Computed values

| Formula | System | Functional | Remark | Result |
|---|---|---|---|---|
| H-terminated Si(110) (one H per top-layer Si atom) | reaction Si-H* + PH2(tBu) → Si-PH2* + isobutane (PH2(tBu) = (tert-butyl)phosphine), 1.25 nm² periodic slab, gas held at 10 Pa | transition-state theory on ωB97M-V//r2SCAN+rVV10 | r2SCAN+rVV10 missed its lab check on sticking probabilities; from a constrained structure, not a true saddle; with estimated vibrations | log10 of the rate constant of the reaction from the adsorbed state in s⁻¹ (250 °C) -28.0 |
| gas-phase dissociative ionization e⁻ + GeMeCl2 → GeMeCl⁺ + Cl + 2 e⁻ | - | ωB97M-V//ωB97X-D3(BJ) | not checked against measurements | thermochemical threshold energy at 0 K 11.35 eV |
| two-atom system of uncharged Zn and Au in free space | unrestricted formalism, lowest electronic state obtained | scalar-relativistic r2SCAN | - | expectation value of S² (0.8 Å apart) 0.76; expectation value of S² (0.9 Å apart) 0.76; expectation value of S² (1 Å apart) 0.76; expectation value of S² (1.1 Å apart) 0.76; expectation value of S² (1.2 Å apart) 0.76; expectation value of S² (1.3 Å apart) 0.76 |
| cuprite (cuprous oxide) | Zn atom occupying a Cu lattice site (ZnCu) | r2SCAN | this charge state isn't settled | Bader charge of the Zn atom (defect charge -1) 0.60 e |
| surface dissociation step AlHF* + * → AlH* + F* on Al/Rh-terminated RhAl(110) | - | harmonic transition-state theory on RPBE//rev-vdW-DF2 | - | log10 of the backward rate constant in s⁻¹ (300 °C, per site at unit coverages) 11.1 |
| polar orthorhombic Hf0.5Zr0.5O2 (space group 29) with cation-site Mg at 3.12% and compensating O vacancies on 1.56% of the O sublattice | coherently strained (001) film, +1% biaxial, disorder represented by one Zr16Hf15MgO63 quasirandom cell, single ferroelectric domain, 1-axis long, 3-axis parallel to the fluorite-referenced polarization | PBEsol | not checked against measurements | elastic constant C11 313 GPa; elastic constant C22 363 GPa; elastic constant C33 357 GPa; elastic constant C23 116 GPa; elastic constant C13 95 GPa; elastic constant C12 112 GPa |
| amorphous In-Zn-O with In:Zn = 1:5 | Zn atom (bonded to 4 O at 1.92 to 2.13 Å) (the higher in coupling of 2 such), non-defective cell, melt-quench realization 2 | r2SCAN with semicore states | such values missed their lab check; a learned potential made the glass | quadrupole coupling C_Q of ⁶⁷Zn 28.7 MHz |
| the gas-phase reaction Sn(OH)4 → Sn(OH)3 + OH | - | a collision-limit estimate on ωB97M(2)//PBE0-D3(BJ) | not checked against measurements | log10 of an upper bound on the high-pressure rate constant in s⁻¹ (200 °C) -23.1; log10 of an upper bound on the high-pressure rate constant in s⁻¹ (300 °C) -15.9; log10 of an upper bound on the high-pressure rate constant in s⁻¹ (400 °C) -10.9 |